Computed values

r2SCAN+rVV10, against HSE06's band edges gives a N-for-Se substitution in triclinic BeInAl2AsSe4 [P1] a N acceptor level above the valence band maximum of 0.50 eV and a depth of the deepest CTL from the closest band edge of 0.50 eV.
r2SCAN+rVV10, against HSE06's band edges gives a N-for-S substitution in triclinic ZnInGa2AsS4 [P1] a N acceptor level above the valence band maximum of 0.81 eV and a depth of the deepest CTL from the closest band edge of 0.81 eV.